{"compound": "Ir2HgS4", "space_group": "Fd-3m", "method": "r2SCAN", "mean phonon frequency (Hg) [cm-1]": 66, "mean phonon frequency (Ir) [cm-1]": 156, "mean phonon frequency (S) [cm-1]": 326}
{"compound": "CoPS (cobalt phosphosulphide)", "space_group": "Pbca", "method": "r2SCAN", "mean phonon frequency (Co) [cm-1]": 277, "mean phonon frequency (P) [cm-1]": 360, "mean phonon frequency (S) [cm-1]": 337}
{"compound": "GeIrS", "space_group": "P21/c", "method": "r2SCAN", "mean phonon frequency (Ge) [cm-1]": 222, "mean phonon frequency (Ir) [cm-1]": 153, "mean phonon frequency (S) [cm-1]": 310}
{"compound": "PtCdCl6", "space_group": "P-31c", "method": "r2SCAN+rVV10", "mean phonon frequency (Cd) [cm-1]": 102, "mean phonon frequency (Pt) [cm-1]": 153, "mean phonon frequency (Cl) [cm-1]": 204}
{"compound": "antiperovskite SnCa3O", "space_group": "Pm-3m", "method": "r2SCAN", "mean phonon frequency (Ca) [cm-1]": 181, "mean phonon frequency (Sn) [cm-1]": 101, "mean phonon frequency (O) [cm-1]": 319}
{"compound": "Co(SO4)2", "space_group": "C2/m", "method": "r2SCAN+U+rVV10", "mean phonon frequency (Co) [cm-1]": 332, "mean phonon frequency (S) [cm-1]": 623, "mean phonon frequency (O) [cm-1]": 513}
{"compound": "InSb2Se3", "space_group": "P-3m1", "method": "r2SCAN+rVV10", "mean phonon frequency [cm-1]": 112, "Debye temperature of the mean phonon frequency [K]": 215, "widest phonon gap [cm-1]": 0, "zero point energy [meV/atom]": 20.8, "isochoric specific heat at 298 K [J/(g K)]": 0.244}
{"compound": "TaLi8O6", "space_group": "P-1", "method": "r2SCAN", "mean phonon frequency (Li) [cm-1]": 444, "mean phonon frequency (Ta) [cm-1]": 161, "mean phonon frequency (O) [cm-1]": 401}